DFT results

LuTaN$_{2}$ (P6$_{3}$/mmc)
functional: HSE06
calculated E$_{g}$^dir: 0.70 eV
calculated band-gap energy (incl. SOC): 0.13 eV

Co$_{5}$Ir$_{4}$ (I4/mmm), (211) slab
functional: r²SCAN
E$_{surf}$: 2.4 J/m2

Li3AsO4 (Pmn21)
functional: HSE06
calculated energy gap: 6.5 eV

ordered Sc$_{0.125}$Ga$_{0.875}$N (Cm)
functional: r²SCAN
average volume per atom: 12 Å^3/atom

KBaAsO$_{4}$ (Pnma)
functional: HSE06
calculated E$_{g}$^dir: 6.14 eV

Li$_{2}$BaSrH$_{6}$ (Fm-3m), (110) slab
functional: r²SCAN
E$_{surf}$: 0.6 J/m2

RhPtBe$_{2}$ (Fm-3m), (110) slab
functional: r²SCAN
adsorption energy E$_{ads}$ of C at the r2SCAN level: 2.263 eV
energy of adsorption of CH$_{3}$ (r²SCAN meta-GGA): 0.58 eV
r²SCAN adsorption energy difference ΔE_C − ΔE_CH$_{3}$: 1.68 eV

SnVO$_{4}$ (Cmmm), (010) slab, slab: large
functional: the study of adsorption in HSE06 (starting from r2SCAN's structures)
E$_{ad}$ of O using HSE06: 3.71 eV

La$_{3}$Ru$_{8}$B$_{6}$ (Fmmm), (113) slab
functional: PBEsol
E$_{surf}$: 2.1 J/m2

HgCdTeS (R3m)
functional: HSE06
calculated E$_{g}$^dir: 0.31 eV
calculated band-gap energy (incl. SOC): 0.00 eV

NiGaAlO4 (Imma)
functional: r²SCAN
crystal density: 5.41 g/cm³
ΔE vs. competing phases: -11 meV/atom
energy of cohesion: 5.50 eV/atom

Bi$_{11}$AsF$_{36}$ (C2)
functional: r2SCAN0
calculated energy gap: 7.5 eV

MgAg$_{5}$ (P-62m)
functional: r²SCAN
contribution of {0001} to the surface area of the equilibrium crystal shape (ECS): 17 %

Ta$_{2}$W$_{5}$ (R-3m), (11-20) slab
functional: r²SCAN
E$_{surf}$: 3.4 J/m2

Sm$_{3}$NS$_{3}$ (Pnma), (001) slab
functional: r²SCAN
E$_{surf}$: 0.5 J/m2

CsTe4 (P21/c)
functional: r2SCAN+rVV10
crystal density: 5.27 g/cm³
ΔE vs. competing phases: 0 meV/atom
energy of cohesion: 2.64 eV/atom